Formula; Symmetry; System; Theory; Result
Sc2WRuC3; Cm; 99Ru Mössbauer spectrum; r2SCAN meta-GGA; "Ru IS vs. Ru metal -0.17 mm/s; electric quadrupole interaction parameter eQV_zz for ruthenium -0.67 mm/s; principal EFG component Vzz at the Ru site -8.59 ×10²¹ V/m²; EFG asymmetry (Ru) 0.51"
CaLa2Ru; C2/m, #12; 99Ru Mössbauer resonance; r2SCAN meta-GGA; "Ru IS vs. Ru metal 0.13 mm/s; electric quadrupole interaction parameter eQV_zz for ruthenium -1.13 mm/s; principal EFG component Vzz at the Ru site -14.6 ×10²¹ V/m²; EFG asymmetry (Ru) 0.24"
HfRuIr2; P4/mmm, #123; 99Ru Mössbauer resonance; r2SCAN meta-GGA; "Ru IS vs. Ru metal -0.15 mm/s; electric quadrupole interaction parameter eQV_zz for ruthenium 0.14 mm/s; principal EFG component Vzz at the Ru site 1.82 ×10²¹ V/m²; EFG asymmetry (Ru) 0.00"
Lu2RuRh; Fm-3m, #225; 99Ru Mössbauer resonance; r2SCAN meta-GGA; "Ru IS vs. Ru metal -0.26 mm/s; electric quadrupole interaction parameter eQV_zz for ruthenium 0.00 mm/s"
TaNiRuIr; Pmmm; 99Ru Mössbauer spectrum; r2SCAN meta-GGA; "Ru IS vs. Ru metal -0.06 mm/s; electric quadrupole interaction parameter eQV_zz for ruthenium 0.42 mm/s; principal EFG component Vzz at the Ru site 5.47 ×10²¹ V/m²; EFG asymmetry (Ru) 0.33"
VNi4Ru; Cmcm, #63; 99Ru Mössbauer resonance; r2SCAN meta-GGA; "Ru IS vs. Ru metal 0.03 mm/s; electric quadrupole interaction parameter eQV_zz for ruthenium 0.30 mm/s; principal EFG component Vzz at the Ru site 3.82 ×10²¹ V/m²; EFG asymmetry (Ru) 0.19"
RuV2Te6; C2/c; 99Ru Mössbauer spectrum; r2SCAN+rVV10; "Ru IS vs. Ru metal -0.62 mm/s; electric quadrupole interaction parameter eQV_zz for ruthenium 0.43 mm/s; principal EFG component Vzz at the Ru site 5.52 ×10²¹ V/m²; EFG asymmetry (Ru) 0.83"
TaNbRuRh; I-4m2, #119; 99Ru Mössbauer resonance; r2SCAN meta-GGA; "Ru IS vs. Ru metal 0.06 mm/s; electric quadrupole interaction parameter eQV_zz for ruthenium 0.20 mm/s; principal EFG component Vzz at the Ru site 2.61 ×10²¹ V/m²; EFG asymmetry (Ru) 0.00"
ScHfRu2; P4/mmm, #123; 99Ru Mössbauer resonance; r2SCAN meta-GGA; "Ru IS vs. Ru metal -0.10 mm/s; electric quadrupole interaction parameter eQV_zz for ruthenium 0.05 mm/s; principal EFG component Vzz at the Ru site 0.66 ×10²¹ V/m²; EFG asymmetry (Ru) 0.55"
LaRu2Sn2B; P4/mmm, #123; 99Ru Mössbauer resonance; r2SCAN meta-GGA; "Ru IS vs. Ru metal -0.53 mm/s; electric quadrupole interaction parameter eQV_zz for ruthenium 0.28 mm/s; principal EFG component Vzz at the Ru site 3.59 ×10²¹ V/m²; EFG asymmetry (Ru) 0.14"
Ti3Mn2RuSi3; Amm2, #38; 99Ru Mössbauer resonance; r2SCAN meta-GGA; "Ru IS vs. Ru metal -0.18 mm/s; electric quadrupole interaction parameter eQV_zz for ruthenium 0.87 mm/s; principal EFG component Vzz at the Ru site 11.2 ×10²¹ V/m²; EFG asymmetry (Ru) 0.17"
TiMnRuRh; F-43m, #216; 99Ru Mössbauer resonance; r2SCAN meta-GGA; "Ru IS vs. Ru metal -0.15 mm/s; electric quadrupole interaction parameter eQV_zz for ruthenium 0.10 mm/s; principal EFG component Vzz at the Ru site 1.33 ×10²¹ V/m²; EFG asymmetry (Ru) 0.00"
Y3Ru2Ir; P4/mmm, #123; 99Ru Mössbauer resonance; r2SCAN meta-GGA; "Ru IS vs. Ru metal -0.20 mm/s; electric quadrupole interaction parameter eQV_zz for ruthenium 0.07 mm/s"
CoRu2B2; P4/mbm; 99Ru Mössbauer spectrum; r2SCAN meta-GGA; "Ru IS vs. Ru metal -0.29 mm/s; electric quadrupole interaction parameter eQV_zz for ruthenium -0.29 mm/s; principal EFG component Vzz at the Ru site -3.76 ×10²¹ V/m²; EFG asymmetry (Ru) 0.28"
Sr2GdRuO6; I4/m, #87; 99Ru Mössbauer resonance; r2SCAN meta-GGA; "Ru IS vs. Ru metal 0.09 mm/s; electric quadrupole interaction parameter eQV_zz for ruthenium 0.12 mm/s; principal EFG component Vzz at the Ru site 1.51 ×10²¹ V/m²; EFG asymmetry (Ru) 0.00"
CoRuP; Pnma, #62; 99Ru Mössbauer resonance; r2SCAN meta-GGA; "Ru IS vs. Ru metal -0.64 mm/s; electric quadrupole interaction parameter eQV_zz for ruthenium -0.34 mm/s; principal EFG component Vzz at the Ru site -4.41 ×10²¹ V/m²; EFG asymmetry (Ru) 0.79"
LaRuRh2B; P4/mmm, #123; 99Ru Mössbauer resonance; r2SCAN meta-GGA; "Ru IS vs. Ru metal -0.42 mm/s; electric quadrupole interaction parameter eQV_zz for ruthenium -0.74 mm/s; principal EFG component Vzz at the Ru site -9.52 ×10²¹ V/m²; EFG asymmetry (Ru) 0.00"
Cs2RuO2F4; C2/m; 99Ru Mössbauer spectrum; r2SCAN meta-GGA; "Ru IS vs. Ru metal 0.12 mm/s; electric quadrupole interaction parameter eQV_zz for ruthenium -0.99 mm/s; principal EFG component Vzz at the Ru site -12.8 ×10²¹ V/m²; EFG asymmetry (Ru) 0.05"
V2RuRh3; P2/m, #10; 99Ru Mössbauer resonance; r2SCAN meta-GGA; "Ru IS vs. Ru metal 0.00 mm/s; electric quadrupole interaction parameter eQV_zz for ruthenium -0.24 mm/s; principal EFG component Vzz at the Ru site -3.16 ×10²¹ V/m²; EFG asymmetry (Ru) 0.54"
Sr2Ag2RuO6; C2/m; 99Ru Mössbauer spectrum; r2SCAN meta-GGA; "Ru IS vs. Ru metal 0.22 mm/s; electric quadrupole interaction parameter eQV_zz for ruthenium 1.07 mm/s; principal EFG component Vzz at the Ru site 13.8 ×10²¹ V/m²; EFG asymmetry (Ru) 0.69"
Y5Ru2Ga; I4/mcm, #140; 99Ru Mössbauer resonance; r2SCAN meta-GGA; "Ru IS vs. Ru metal 0.24 mm/s; electric quadrupole interaction parameter eQV_zz for ruthenium -0.49 mm/s; principal EFG component Vzz at the Ru site -6.30 ×10²¹ V/m²; EFG asymmetry (Ru) 0.00"
RuIr; Pmma, #51; 99Ru Mössbauer resonance; r2SCAN meta-GGA; "Ru IS vs. Ru metal -0.14 mm/s; electric quadrupole interaction parameter eQV_zz for ruthenium 0.02 mm/s; principal EFG component Vzz at the Ru site 0.30 ×10²¹ V/m²; EFG asymmetry (Ru) 0.71"
Zr3RuIr2; Cmmm, #65; 99Ru Mössbauer resonance; r2SCAN meta-GGA; "Ru IS vs. Ru metal -0.09 mm/s; electric quadrupole interaction parameter eQV_zz for ruthenium 0.04 mm/s; principal EFG component Vzz at the Ru site 0.52 ×10²¹ V/m²; EFG asymmetry (Ru) 0.63"
NiRu2Ga3; P4/mmm; 99Ru Mössbauer spectrum; r2SCAN meta-GGA; "Ru IS vs. Ru metal -0.59 mm/s; electric quadrupole interaction parameter eQV_zz for ruthenium 0.05 mm/s; principal EFG component Vzz at the Ru site 0.67 ×10²¹ V/m²; EFG asymmetry (Ru) 0.00"
Ca2RuIrSi2; P-4m2, #115; 99Ru Mössbauer resonance; r2SCAN meta-GGA; "Ru IS vs. Ru metal -0.36 mm/s; electric quadrupole interaction parameter eQV_zz for ruthenium 0.37 mm/s; principal EFG component Vzz at the Ru site 4.83 ×10²¹ V/m²; EFG asymmetry (Ru) 0.00"
ScNbRu2; Fm-3m; 99Ru Mössbauer spectrum; r2SCAN meta-GGA; "Ru IS vs. Ru metal -0.03 mm/s; electric quadrupole interaction parameter eQV_zz for ruthenium 0.00 mm/s"
NbMnRu2; Fm-3m, #225; 99Ru Mössbauer resonance; r2SCAN meta-GGA; "Ru IS vs. Ru metal -0.10 mm/s; electric quadrupole interaction parameter eQV_zz for ruthenium 0.12 mm/s; principal EFG component Vzz at the Ru site 1.52 ×10²¹ V/m²; EFG asymmetry (Ru) 0.00"
Ti4RuBi2; I4/mcm, #140; 99Ru Mössbauer resonance; r2SCAN meta-GGA; "Ru IS vs. Ru metal 0.40 mm/s; electric quadrupole interaction parameter eQV_zz for ruthenium -0.34 mm/s; principal EFG component Vzz at the Ru site -4.33 ×10²¹ V/m²; EFG asymmetry (Ru) 0.00"
La2RuCu3Ga4; P-4m2, #115; 99Ru Mössbauer resonance; r2SCAN meta-GGA; "Ru IS vs. Ru metal -0.31 mm/s; electric quadrupole interaction parameter eQV_zz for ruthenium 0.01 mm/s; principal EFG component Vzz at the Ru site 0.087 ×10²¹ V/m²; EFG asymmetry (Ru) 0.00"
Na2RuH2F8; C2/m, #12; 99Ru Mössbauer resonance; r2SCAN meta-GGA; "Ru IS vs. Ru metal -0.34 mm/s; electric quadrupole interaction parameter eQV_zz for ruthenium 1.74 mm/s; principal EFG component Vzz at the Ru site 22.5 ×10²¹ V/m²; EFG asymmetry (Ru) 0.41"
C7H4O6Ru; P21/c, #14; 99Ru Mössbauer resonance; r2SCAN+rVV10; "Ru IS vs. Ru metal -0.09 mm/s; electric quadrupole interaction parameter eQV_zz for ruthenium -0.73 mm/s; principal EFG component Vzz at the Ru site -9.39 ×10²¹ V/m²; EFG asymmetry (Ru) 0.85"
Ru2VGe; Fm-3m; 99Ru Mössbauer spectrum; r2SCAN meta-GGA; "Ru IS vs. Ru metal -0.43 mm/s; electric quadrupole interaction parameter eQV_zz for ruthenium 0.00 mm/s"